Computed values

Rb₂SrBe₂H₈ (R3̄m) | DFT-r2SCAN (remark: the crystal is unstable) | reaction energy for H₂ evolution: 0.70 eV per molecule
Dy6CoTe2 (Amm2) | DFT-r2SCAN | rigidity modulus: 36 GPa | Young's modulus E: 89 GPa
monoclinic GaTe (C2/m) | DFT-HSE06 | calculated minimum direct energy gap: 1.70 eV [expt.: band gap = 1.8 eV (layered, 0 K)]
ordered YSe₀.₅S₀.₅ (R3m) | the RPA on the bulk modulus (on r2SCAN's orbitals) | random phase approximation (RPA) bulk modulus B: 96.5 GPa
AlWO₄ (C2/m) | r2SCAN+U | crystallographic density Dx: 7.67 g/cm^3 | formation energy with respect to competing phases: -18 meV atom⁻¹ [expt.: density = 7.69 g/cm³ (single crystal)]
Zr3V4Fe2 (P-1) | PBEsol+DMFT at 600 K with a fixed double counting, paramagnetic | calculated paramagnetic-phase band gap from dynamical mean-field theory: 0.0 eV | m*/m_DFT from DMFT: 1.37 | DMFT Sommerfeld coefficient Cel/T per formula unit: 31.1 mJ/(mol K²) | largest DMFT instantaneous on-site magnetic moment (z component): 1.94 Bohr magnetons | long-time local moment from DMFT: 0.61 Bohr magnetons
ordered BeGe₀.₅Si₀.₅P₂ (I4̄), (102) surface | DFT-r2SCAN | specific surface energy: 1.2 J m-2
La₁₂Co₅In (Immm) | DFT-r2SCAN | rigidity modulus: 15 GPa | Young's modulus E: 39 GPa